Computed values

W2ReO9 (Cmmm), neutral O vacancy (site 3 of 4), 24-atom cell by PBE (remark: doubtful) → DOS near E_F (about ±0.4 eV) 0.315 states/eV per atom